DFT results

Within RPBE, a •O=Hf2 center near the interface of a-HfO2 with single-layer WS2 (1.2 Å into the amorphous HfO2 from interface 1, total charge 0, reaction: O-H + H′2 → O-H′ + HH′) (remark: one path at one site in one model; not checked against measurements) is found to have an energy of the initial state relative to the neutral passivated site alone and H2 in the gas of 0.65 eV, an energy of the transition state relative to the neutral passivated site alone and H2 in the gas of 1.95 eV and an energy of the final state relative to the neutral passivated site alone and H2 in the gas of 0.65 eV.